First-principles data

Ca₅ZnPb₃ (P6₃/mcm)
functional: PET-OMAD-S (machine-learned potential)
energy of formation: -0.52 eV/atom

NbV₃Te₈ (R3̄m), 2D form, 1 monolayer
functional: HSE06+D3(BJ)
remark: doubtful: it includes the strain energy of another functional's geometry
energy of formation: -0.30 eV/atom